At the GGA-PBEsol level, the band of the antisymmetric Ge-H stretch of GeH3 bonded to Si (2 modes per cell) at the reacting site after the step Ge2H6(g) → GeH3* + GeH3* (at two top atoms that face each other across a trough (bare Si and bare Si)) on H-terminated Si(110) (apart from the reaction site) (simulation cell of 1.3 nm²) (remark: the product may have lower forms) shows an average length of the bonds undergoing the stretching vibration of 1.535 Å.
At the r²SCAN+rVV10//rev-vdW-DF2 level, the surface reaction HCHO(a) → HCO(a) + H(a) on the N termination of ε-TaN(101̄1) (remark: not checked against measurements) shows a surface reaction energy ΔE, each adsorbate in its own cell of -0.78 eV.
At the r²SCAN on r²SCAN+rVV10 geometries level, a B atom (in BCl2; bonded to 2 Cl, and to 2 O of the surface) of the adsorbed product of the step O-H* + BCl3 → O-BCl2* + HCl on hydroxylated wurtzite ZnO(101̄0), with 3.0 terminal OH, 3.0 bridging OH and 3.0 H₂O per nm² of surface (adsorption density 0.75 nm⁻²) (remark: the product may have lower forms) shows a ground-state Bader charge of B of 2.23 e, an atoms-in-molecules (AIM) charge on B with the core vacancy present and its charge counted of 1.33 e and a Bader electrons gained by the adsorbate upon core-hole creation (overestimates the charge transfer) of 0.80.
At the HISS level, O vacancy in the vicinity of the a-InGaZn₄O₇/a-HfO₂ interface (0.6 Å into the amorphous InGaZn4O7 from interface 1, total charge +1, reaction: H in the O vacancy → the vacancy + H on a nearby anion) (remark: one path at one site in one model; the vacancy has moved by the end; not checked against measurements) shows an activation energy for the reverse reaction, E_a,r of 0.12 eV and an energy of the final state relative to the initial state of 1.03 eV.
At the DD-RSH-CAM level, the Pd interstitial in rhombohedral YOF (R3̄m) (remark: a lower state may be missing; less sure for a partly filled d or f shell; a charge may not be stable; the carriers may be the host's own; the host's gap may be too wide; this method missed its lab check) shows an E(+4/+3) - E_VBM of 2.07 eV and an E_CBM - E(+4/+3) of 6.46 eV.
According to GGA-PBEsol, polar orthorhombic (Pca21) ZrO2 with La on 6.25% of the cation sites and compensating vacancies on 1.56% of the O sites ((001) film at +2% biaxial strain, one quasi-random Zr30La2O63 cell, lowest unconstrained path found for polarization reversal in 32 formula units) (remark: not checked against measurements) has a ferroelectric switching barrier of 31.0 meV per formula unit.
At the HSE06 on r²SCAN geometries level, an O atom (bonded to 1 Ga and 2 Zn; 3.21 Å from the defect) at interstitial H (charge -1; as a hydroxyl; nearest metals Zn at 2.6 Å, Ga at 2.6 Å, Zn at 2.7 Å, Zn at 2.8 Å and Ga at 2.9 Å) in amorphous Ga-Zn oxide (Ga:Zn = 1:1) (remark: such values missed their lab check; a learned potential made the glass; metals trap two of the electrons; the sign means little, as η is near 1) shows a ¹⁷O QCC (C_Q) of -3.93 MHz.
According to r²SCAN, a pair made of the H interstitial and Ta replacing Hf in HfZrO₄ (Pc) (μ_tot(q = 0) = 0 μB, μ_tot(q = -1) = 1 μB, q = -1 in a metastable atomic configuration) (remark: from an extrapolated curve; such barriers missed their lab check, and real ones can be far lower) has a classical barrier for electron capture at charge state 0 (configuration-coordinate diagram) of 0.03 eV and a Marcus barrier for electron capture in charge state 0 of 0.04 eV.
According to rev-vdW-DF2, O adsorbed on Al-terminated NiAl(100) (1.5 oxygen atoms per square nanometre, energetically most favourable site) has a signed vertical distance of O above the clean slab's top atoms of 1.29 Å, a r(O–nearest Al) of 1.76 Å and a q_Bader(O) of -1.60 e.
At the HSE06 at r²SCAN's lattice level, a pair made of the H interstitial and the H interstitial in tetragonal SnO (charge +2, C1 symmetry, local vibrational mode: the 3rd highest of 6, a bend or wag of H across its bond to O) (remark: the structure may be metastable in r2SCAN) shows a harmonic vibrational wavenumber of 1031 cm-1.
According to HISS, C on As's site next to a vacancy of As in zinc-blende GaAs (F-43m) (net spin 0 μB at charge +2 and 1 μB at charge +1) (remark: one charge is never the lowest (negative U); from an extrapolated curve; such barriers missed their lab check, and real ones can be far lower) has a classical hole trapping barrier from configuration-coordinate potential energy curves, defect charge +1 before capture of 0.00 eV.
According to r²SCAN+rVV10, the reaction Si-N + HCl → Si-Cl + H-N of one molecule with one Si-N bond in hydrogenated amorphous SiCN with 21 atomic percent hydrogen (simulated as Si₄₆N₃₂C₂₆H₂₈) (at one 1.71 Å bond picked for a low transition state and as typical, with the attacked Si bonded to 1 H and 3 N, and the leaving N to 1 H and 2 Si at angles of 92° and 131° to the bond, at the transition state) (remark: the glass is a bond-switching model; the highest of 2 saddles; the attacked bond doesn't fully break) has a Bader effective charge of the Si being attacked of 2.96 e, a net Bader charge on the departing N of -1.90 e, a Bader charge of the chlorine from the molecule of -0.58 e and a net Bader charge on the transferring H of 0.43 e.
According to rev-vdW-DF2, dissociation of adsorbed PF₂ into PF* and F* on Si-terminated Mo₅Si₃(110) has a breaking P-F bond distance at the TS of 1.96 Å, a ν‡ (magnitude of the imaginary frequency, fixed slab) of 189 cm-1, a q_Bader(ads) at the TS of -0.86 e and a zero-point vibrational energy correction to the forward reaction barrier of -0.03 eV.
According to r²SCAN, interstitial H near the pseudomorphic In₀.₅Ga₀.₅P/GaAs(001) interface (4.2 Å into the GaAs from interface 1, bonded to 1 As + 1 Ga at charge +1, bonded to 1 Ga at charge -1, Fermi level at the VBM of GaAs, against H2 molecules) (remark: one site in one model; its depth differs with its charge; not checked against measurements) has an E^f (q = -1) of 2.18 eV.
At the GGA-PBEsol level, a single CuInP₂S₆-type layer of CuScP₂Se₆ (relaxed from a polar start, dipole pointing up) (remark: not checked against measurements; another form is lower than the polar one) shows an a of 6.351 Å, a vertical distance between the topmost and bottommost atoms of 3.51 Å, a vertical 2D polarization (up is positive) of 3.8 pC/m and an out-of-plane electrostatic potential difference Δφ, vacuum above minus below of 0.429 V.
According to r²SCAN ΔSCF on r²SCAN+rVV10 geometries, a surface Zn atom (bonded to 4 O; 2.6 Å below the adsorbate-free surface's top heavy atom) beside the adsorbed product of the step O-H* + O-ZrCl3* → (O)2ZrCl2* + HCl (earlier: ZrCl4 binds at O-H and loses Cl as HCl) on amorphous InGaZnO4 with 6.9 OH per nm² (coverage 0.86 per nm²) (remark: its lab check passed, but had no case like this; one small patch, and a learned potential made the glass; the surface is metastable, as it has a lower form; the product may have lower forms) has a Zn 2p3/2 chemical shift referenced to the substrate's own Zn 2p3/2 line of 0.18 eV, a ΔBE_initial(Zn 2p3/2) vs. substrate peak of 0.00 eV and a final-state component of the Zn 2p3/2 CLS (referenced to the substrate line) of 0.18 eV.
At the transition-state theory with Eckart tunneling on PW6B95-D3(BJ)//ωB97X-D3(BJ) level, the gas-phase formation of SnCl₄ and CH₄ from Sn(CH₃)Cl₃ and HCl by protonolysis (remark: the same calculation in ωB97M-V missed its lab check on rates) shows a log₁₀ of the second-order rate constant (cm³ molecule⁻¹ s⁻¹) in the infinite-pressure limit at 100 °C of -33.4, a log₁₀ of the second-order rate constant (cm³ molecule⁻¹ s⁻¹) in the infinite-pressure limit at 200 °C of -29.3, a log₁₀ of the second-order rate constant (cm³ molecule⁻¹ s⁻¹) in the infinite-pressure limit at 300 °C of -26.5 and a log₁₀ of the second-order rate constant (cm³ molecule⁻¹ s⁻¹) in the infinite-pressure limit at 400 °C of -24.5.
At the ωB97M-V/C-PCM//B3LYP-D4 level, aqueous Zr–N bond cleavage by H₂O₂ (O–O bond intact) in the Zr(OH)₃-NHZr(OH)₃ cluster model of an oxidized zirconium nitride surface (3 additional explicit water molecules, 1 M etchant, pathway in which the metal first binds the incoming group) (remark: this method missed its lab check; in ωB97M-V/SMD it lies below a neighboring minimum, so is no barrier from that side; includes the metal's uptake of water; the metal may hold too few waters; forms with a further bridge, which can be much lower, were left out) shows a Gibbs energy ΔG of transition state 3 (hydrogen transfer step) with respect to infinitely separated reactants at 25 °C of -204.0 kJ/mol.
According to ωB97M-V/SMD//B3LYP-D4, the aqueous Ga(OH)₂(H₂O)-AsH₂ + HF reaction (Ga–As cleavage, GaAs cluster model) (without additional explicit water molecules, etchant 1 mol L⁻¹, route in which the metal binds the incoming group first) (remark: this method missed its lab check; the metal has fewer neighbors than in many solids, so may react far more easily than its film; the metal may hold too few waters; ωB97M-V's barriers on metals are below measured ones) has a Gibbs free energy of activation ΔG‡ at 25 °C for the greatest climb from the reactants or any previously reached minimum of 88.3 kJ/mol and a lg(k/s⁻¹) per bond from Eyring theory at 25 °C and c(etchant) = 1 mol/L of -2.7.
At the r²SCAN+rVV10 level, one Cu adatom on 0.25 ML O/Rh(111) (remark: not checked against measurements; the program warned about an electronic state; the slab's magnetism may be an artefact; the added element's arrangement is assumed) shows a lowest-barrier direction's hop activation energy of 0.489 eV.
At the r²SCAN on HSE06 geometries level, Sr replacing Al in AlN (charge +1, spin 1, about Cs symmetry, nucleus: N with 4 Al at 1.86 to 1.91 Å, 2.77 Å from the atom with the most spin, mean of 2 alike) shows a ¹⁴N quadrupole coupling constant e²qQ/h of -0.09 MHz and a net spin within the atom's Voronoi cell of 0.063 electrons.
At the HSE level, the Ag interstitial in AlSb shows a nearest-neighbor Ag-Al distance (charge state +1) of 2.74 Å.
At the G0W0@ωB97X-D3(BJ)//ωB97X-D3(BJ) level, gaseous Ni(MeCp)2 (name: bis(methylcyclopentadienyl)nickel) (remark: not checked against measurements) shows an IE of occupied level 25, numbered from the top with degenerate levels merged of 17.5 eV, an IE of occupied level 26, numbered from the top with degenerate levels merged of 17.8 eV, an IE of occupied level 27, numbered from the top with degenerate levels merged of 21.2 eV, an IE of occupied level 28, numbered from the top with degenerate levels merged of 22.2 eV, an IE of occupied level 29, numbered from the top with degenerate levels merged of 23.7 eV and an IE of occupied level 30, numbered from the top with degenerate levels merged of 26.8 eV.
At the HSE level, C_O-H complex near the a-SiO₂/a-InGaZnO₄ interface (2.5 angstroms inside the InGaZnO₄ (amorphous) from interface 2) (remark: one site in one model; includes a wider rearrangement of the stack; an unsure charge correction; not checked against measurements) shows an E_b(H) referenced to H interstitial 6.0 Å inside a-InGaZnO₄, bound > 0, E_F = E_C of a-InGaZnO₄ of 0.25 eV.
At the ωB97M-V//r²SCAN+rVV10 level, the reaction Cu* + Cl* + Hdmae(g) → Cu(dmae)* + HCl(g) (dmae = 2-dimethylaminoethoxide) at a top Cu atom (originally bonded to 3 Cl) on (110) surface of CuCl (cell area 1.60 nm²) (remark: not checked against measurements; the whole slab distorted, so it may not be the real surface) shows a reaction energy for uptake of the ligand of 0.38 eV.
At the r²SCAN ΔSCF level, a Ga atom (neighbours O at 1.80, 1.89 and 1.92 Å; H at 1.59 and 2.01 Å; nearest metal Ga at 2.91 Å; 1.59 Å from the defect) at an O vacancy holding two H (charge 0; as two H on metals; the missing O was bonded to 2 In and 1 Ga; nearest metals Ga at 1.8 Å, In at 2.1 Å, In at 2.5 Å, Ga at 3.0 Å and Zn at 3.0 Å) in amorphous multicomponent oxide with In, Ga and Zn cations in a mole ratio of 2:3:1 (remark: not checked against measurements; a learned potential made the glass) shows a Ga 2p core-level shift (CLS) from the mean Ga binding energy in the pristine film of 0.10 eV.
According to r²SCAN, Zn at the Σ19 (331) symmetric tilt boundary about the [11̄0] axis in fcc Cu (solute coverage of one atom per 1.11 nm²) (remark: only its sign was checked against measurements) has a solute-induced change in the work of separation per solute atom in the Rice-Wang model, lowest-energy site on either fracture surface (negative = embrittling) of -0.23 eV and a solute-induced change in work of separation, with the solute at its most stable site on either fracture surface of -0.03 J/m2.
According to RPBE on r²SCAN geometries, Re on Ru's site in amorphous Ru70Ta30 (mean over sites) (remark: not checked against measurements; a learned potential made the glass) has an E_sub with μ_Re and μ_Ru set to the bulk elements of 0.18 eV.
At the r²SCAN+rVV10 level, the reaction O-H* + O-InMe(dmp)* → (O)2In(dmp)* + CH4 (later ligand exchange; following O-H* + InMe2(dmp) → O-InMe(dmp)* + CH4; the grafted In is bonded to one O and one OH of the surface; dmp = 3-dimethylaminopropyl) on bixbyite In₂O₃(111) ALD starting surface with 3.4 bridging hydroxyls (OH) per nm² (surface supercell of 1.78 nm²) (remark: not checked against measurements; may be largely strain) shows a reaction energy to the separated products of 1.63 eV, a reaction energy with products still adsorbed of 1.37 eV and a desorption energy of the volatile product of 0.26 eV.
At the ωB97M-V/SMD//B3LYP-D4 level, the second intermediate in the aqueous cleavage of the Ge-O bond of Ge(OH)F2-OSiH3 (a cluster model of SiGe's oxide) by HF (3 further explicit waters, etchant at 1 mol/L, associative path; at this point: adduct) shows a WBI of the Ge–O bond to the leaving group of 0.64, an IAO atomic charge at the Ge centre of 1.83 e and a net atomic charge of the leaving O from IAO population analysis of -1.00 e.
At the RPBE on r²SCAN geometries level, Zr-site Mg in amorphous Ru₅₀Zr₅₀ (unweighted average over sites) (remark: not checked against measurements; a learned potential made the glass; only 1 site gave a value) shows an E_sub with μ_Mg and μ_Zr set to the bulk elements of 1.04 eV.
At the HSE level, a pair made of the H interstitial and N replacing Se in ZnSe (most stable geometry for each charge state) (remark: not checked against measurements) shows a relaxation volume of the defect with charge 0 of -11.1 Å^3, a dE_f/dε for biaxial strain in the (001) plane, tension positive, q = 0 of 37 meV/%, a strain derivative of the defect formation energy for uniaxial stress along [110] (tensile strain positive), charge state 0, minimum over defect orientations of -2 meV/% and a strain derivative of the defect formation energy for uniaxial stress along [110] (tensile strain positive), charge state 0, maximum over defect orientations of 39 meV/%.